## polar orthorhombic ZrO₂ (space group Pca2₁), coherent with the (011) plane of the polar phase at +3% biaxial strain, in its own most stable orientation
r2SCAN+rVV10 results
average Bader charge of Zr: 2.69 e
average Bader charge of O: -1.34 e

## tetragonal (P42/nmc) ZrO₂:Ba with Ba at a cation-site fraction of 6.25% and compensating V_O at an O-site fraction of 3.12%, in-plane cell vectors of the polar phase's (001) plane scaled by 0% biaxial strain, own orientation of lowest energy, one special quasi-random Zr₃₀Ba₂O₆₂ cell
r2SCAN+rVV10 results
remark: the tetragonal cell is distorted, and is tetragonal only on average
average Bader charge of Zr: 2.69 e

## monoclinic (P21/c) ZrO₂ with N on 1.56% of the anion sites and H on 1.56% of the anion sites, no applied stress or strain, modeled with a Zr₃₂O₆₂NH cell
r2SCAN+rVV10 results
average Bader charge of Zr: 2.67 e
average Bader charge of O: -1.34 e
average Bader charge of H: -0.62 e
average Bader charge of N: -1.71 e

## oxygen-deficient ZrO₂ in the antipolar Pbca phase, with 1.56% of oxygen sites empty and no charge compensation, pseudomorphic to the polar phase's (001) plane biaxially strained by +2%, adopting its own minimum-energy orientation, Zr₃₂O₆₃ cell
r2SCAN+rVV10 results
average Bader charge of Zr: 2.65 e
average Bader charge of O: -1.35 e